| Compound | Case | Theory | Remark | Shortest bond from adsorbate H to surface N [Å] |
|---|---|---|---|---|
| atomic H adsorbed on TiN(111), with a full layer of NH in the places of the next N | coverage 1.08 per nm² | RPBE | an idealized termination | 1.02 |